{"formula": "CdGaAlSnP4", "sg": "I-4, tetragonal", "case": "light: lamp, lifetime: 1, gap: HSE06, bands: semilocal", "xc": "HSE06, with r2SCAN's spin-orbit correction", "calculated absorber band gap in the cell [eV]": 1.81}
{"formula": "MoFeGe", "sg": "Pnma, orthorhombic", "case": "double counting: fixed, bands: r2scan, kelvin: 600", "xc": "r2SCAN+DMFT at 600 K with a fixed double counting", "magnetic-ion contribution to the states at the poorer edge of the DMFT gap (0 if there is no gap or a wide band sets it) [%]": 0.00}